According to HISS, a neutral vacancy on the S sublattice (next to 2 Sn and 1 Th) in Rb2ThSnS4 (#10) (32 atoms per supercell) (remark: doubtful) has a calculated widest DOS gap near the Fermi level E_F of 1.046 eV.

At the GFN1-xTB (tight binding) level, a S-for-Se substitution (4-fold site) in zirconium diselenide (ZrSe2) (#29) (1-in-16 replacement) shows a calculated widest DOS gap near the Fermi level E_F of 0.411 eV and a calculated ε(lowest unoccupied) − ε(highest occupied) of 0.411 eV. Experimentally, undoped ZrSe2 (P-3m1) has a band gap of 1.2 eV.

According to LDA, zinc-blende cadmium telluride (#216) has a calculated widest DOS gap near the Fermi level E_F of 0.615 eV and a calculated ε(lowest unoccupied) − ε(highest occupied) of 0.615 eV. As measured, it has a band gap of 1.5 eV (zinc blende).

At the PBEsol level, the neutral Tl self-interstitial in AgTlSnF6 (#149) (27 atoms per supercell) shows a calculated widest DOS gap near the Fermi level E_F of 1.754 eV and a calculated ε(lowest unoccupied) − ε(highest occupied) of 0.234 eV.